DFT results

Crystal	Space group	Case	Method	Remark	Result
Ni<sub>4</sub>CuAgAl<sub>6</sub>	C2/m, No. 12	-	PBEsol	-	average DOS within approximately ±0.4 eV of the Fermi level 0.314 states/eV per atom; isotropic shear modulus μ (Hill approximation) 62.98 GPa; VRH Young's modulus 166.5 GPa; highest phonon frequency at q = 0 for the cell used in the calculation 380.3 cm^-1; enthalpy of mixing ΔH<sub>mix</sub> from the Cmmm end members Ni<sub>2</sub>CuAl<sub>3</sub> and Ni<sub>2</sub>AgAl<sub>3</sub> 8.122 meV per atom; Hill-averaged Poisson ratio 0.322
Rb<sub>4</sub>Au<sub>4</sub>Se<sub>2</sub>TeS	Imm2, No. 44	-	r2SCAN+D3(BJ)-ATM+SOC	-	ΔH<sub>f</sub> -0.8 eV/atom
PbZnS<sub>2</sub>	Pmn2<sub>1</sub>, No. 31	at 2 GPa	r2SCAN+rVV10	without LO-TO splitting	highest optical phonon frequency at Γ 358 cm^-1
CSi3	Fmm2	-	vdW-DF2	-	average DOS within approximately ±0.2 eV of the Fermi level 0.049 states/eV per atom
Ti<sub>2</sub>VB<sub>6</sub>	P6/mmm, No. 191	-	PBEsol	without LO-TO splitting	highest optical phonon frequency at Γ 961 cm^-1
Pt4NiPd3Si4	I-42m	-	HSE06	-	ΔH<sub>f</sub> -0.8 eV/atom
Pb<sub>4</sub>SSe<sub>2</sub>Te	R3m, No. 160	at 2 GPa	HSE06	-	V/N 29 Å³ per atom
Mo2IrRh	P4/mmm	+0.8% biaxial strain in the (001) plane	MACE-MPA-0 (machine-learned potential)	-	lowest zone-center optical phonon frequency (negative if imaginary) 89.18 cm^-1